Calculated properties

## K2CdZnP2 [P-6m2], with the lattice vectors of K2CdZnAs2
DFT (PBEsol) results
remark: doubtful: the k-mesh, or the interpolation on it, may be too coarse
isotropic aggregate V_S: 2.256 km s⁻¹
Debye characteristic temperature from elastic data: 245.4 K

## InGaAlN3 [P6_3mc]
r2SCAN meta-GGA results
isotropic aggregate V_S: 3.969 km s⁻¹
Debye characteristic temperature from elastic data: 569.1 K

## CdBe3Te4 [Cm]
DFT (PBEsol) results
isotropic aggregate V_S: 2.282 km s⁻¹
Debye characteristic temperature from elastic data: 259.0 K

## rock-salt HfN [Fm-3m], on the lattice of ScN
DFT (PBEsol) results
isotropic aggregate V_S: 3.494 km s⁻¹
Debye characteristic temperature from elastic data: 517.1 K
experiment: unstrained HfN (B1, Fm-3m): Debye temperature = 421 K (calorimetric, computed per mole of metal atoms, not per mole of all atoms, low-temperature specific heat)

## InGa2AlSb4 [Pmm2]
DFT (PBEsol) results
isotropic aggregate V_S: 2.268 km s⁻¹
Debye characteristic temperature from elastic data: 241.3 K

## TaNbCN [Pmm2]
DFT (PBEsol) results
isotropic aggregate V_S: 4.149 km s⁻¹
Debye characteristic temperature from elastic data: 617.3 K

## KMnBi [P4/nmm]
r²SCAN+rVV10 results
isotropic aggregate V_S: 1.642 km s⁻¹
Debye characteristic temperature from elastic data: 173.7 K

## β-SiC
PET-OMAD-S (machine-learned potential) results
isotropic aggregate V_S: 7.343 km s⁻¹
Debye characteristic temperature from elastic data: 1105 K
experiment: Debye temperature = 1200 K (3C, 300 K); SiC (phase not stated): transverse speed of sound = 7640 m/s (ceramic, density 3.1 g/cm3, acoustic microscopy pulse echo)

## Al5P2As3 [R3m]
DFT (PBEsol) results
isotropic aggregate V_S: 3.619 km s⁻¹
Debye characteristic temperature from elastic data: 428.7 K

## HfGeO4 [Cmmm]
DFT (PBEsol) results
isotropic aggregate V_S: 3.808 km s⁻¹
Debye characteristic temperature from elastic data: 569.5 K

## Al4PAs2Sb [Pmm2]
DFT (PBEsol) results
isotropic aggregate V_S: 3.220 km s⁻¹
Debye characteristic temperature from elastic data: 371.4 K

## Al2PAs [P-4m2]
DFT (PBE) results
isotropic aggregate V_S: 3.858 km s⁻¹
Debye characteristic temperature from elastic data: 453.6 K